Formula  Case  Functional  Remark  BE(B 1s) relative to E_vac of the surface prior to adsorption (single-line experimental calibration) [eV]
dehydrated a-SiO₂ (strained, exposed Si sites, 1.4 free OH nm⁻²)  B atom (in BF2; bonded to 2 F, and to O of the surface) of reacted BF3 (split into BF2 (on O) and F (on Si)), coverage = 0.69/nm2  r²SCAN ΔSCF on r²SCAN+rVV10 geometries  its lab check passed, but had no case like this; one small patch, and a learned potential made the glass; the surface is metastable, as it has a lower form; other products may be lower  200.96
bare Si(100) in the p(2×2) buckled-dimer reconstruction  B atom (in C2H6B; bonded to 2 C, and to Si of the surface) of reacted BMe3 (split into C2H6B (on Si) and CH3 (on Si)), coverage = 0.85/nm2  r²SCAN ΔSCF on r²SCAN+rVV10 geometries  its lab check passed, but had no case like this; other products may be lower; less sure, as electrons probably drifted into a level that the hole pulls down  194.29